First-principles data

1. hydroxylated monoclinic HfO2(001), with 7.6 bridging OH per nm², O atom (bonded to 2 H, and to Hf of the surface; donating 2 H bonds to O) of intact adsorbed H2O, coverage 0.95 per nm²: r2SCAN on r2SCAN+rVV10 geometries Bader charge of O (ground state) -1.33 e, Bader charge of O (with the core hole, counting its charge) -1.04 e, adsorbate's gain of Bader electrons with the core hole (which overstates the charge transfer) 0.20
2. amorphous Al2O3 with a surface fluorine density of 7.2 nm⁻², O atom (bonded to C, and to Al of the surface) of intact adsorbed hexafluoroacetylacetone (enol), coverage 0.90 × 10¹⁴ cm⁻²: r2SCAN on r2SCAN+rVV10 geometries (remark: one small patch, and a learned potential made the glass; the surface is metastable, as it has a lower form) Bader charge of O (ground state) -1.30 e, Bader charge of O (with the core hole, counting its charge) -0.77 e, adsorbate's gain of Bader electrons with the core hole (which overstates the charge transfer) 0.14
3. (101) surface of α-cristobalite SiO2 with a single-silanol density of 4.9 nm⁻², surface O atom (bonded to H and Si, and to Hf of the adsorbate; level with the adsorbate-free surface's top heavy atom) beside the adsorbed product of the step O-HfCl3* + AcOH → O-HfCl2(OAc)* + HCl (earlier: HfCl4 binds at O-H and loses Cl as HCl), coverage 0.61 × 10¹⁴ cm⁻²: r2SCAN on r2SCAN+rVV10 geometries (remark: the product may have lower forms) Bader charge of O (ground state) -1.49 e, Bader charge of O (with the core hole, counting its charge) -0.93 e